First-principles data

## NaHgMnCl5 in C2/c
r2SCAN+U+rVV10 results
mean atomic volume: 25.8 Å^3/atom